[HSE06] orthorhombic SrSeO₃ (Pnma): calculated lowest direct bandgap = 5.39 eV
[HSE06] monoclinic PbTaF₇ (P2₁/m): calculated lowest direct bandgap = 7.17 eV, bandgap calculated with spin–orbit coupling (SOC) = 6.39 eV, density = 6.88 g/cm³, formation energy ΔEcp relative to the most competing phases = -65 meV atom⁻¹
[HSE06] monoclinic Ba₅Zr₂O₉ (P2/c): calculated lowest direct bandgap = 4.60 eV
[HSE06] orthorhombic Ca₃SiH₂ (Cmcm): calculated lowest direct bandgap = 0.82 eV, density = 2.04 g/cm³, formation energy ΔEcp relative to the most competing phases = 25 meV atom⁻¹
[HSE06] rhombohedral CaAl₄O₇ (R-3): calculated lowest direct bandgap = 5.06 eV
[r²SCAN] rhombohedral Rb₂BaSnF₆ (R3): calculated lowest direct bandgap = 4.75 eV
[r²SCAN] monoclinic NaLi₃WO₅ (P2₁): calculated lowest direct bandgap = 3.89 eV
[HSE06] monoclinic NaPb₂SbS₄ (Cm): calculated lowest direct bandgap = 1.61 eV
[HSE06] rhombohedral CaCdCl₄ (R-3m): calculated lowest direct bandgap = 5.25 eV
[HSE06] monoclinic TiO(SeO₄) (P2₁/c): calculated lowest direct bandgap = 4.89 eV
[HSE06+D3] monoclinic SrCaSeS₃ (C2): calculated lowest direct bandgap = 2.92 eV, density = 3.77 g/cm³, formation energy ΔEcp relative to the most competing phases = 59 meV atom⁻¹
[HSE06] trigonal NaSiO (P-3m1): calculated lowest direct bandgap = 0.14 eV